Calculated properties

| formula | symmetry | system | theory | average binding energy per Al atom in the voids [eV] | V_avg for Al intercalation [V] | volume expansion upon Al insertion [%] | number of Al atoms inserted per formula unit | energy of the Al-filled structure relative to competing phases [meV atom⁻¹] |
|---|---|---|---|---|---|---|---|---|
| monoclinic Sc2AlN | C2/c | element: Al | r²SCAN | -0.09 | -0.03 | 5.1 | 0.33 | 155 |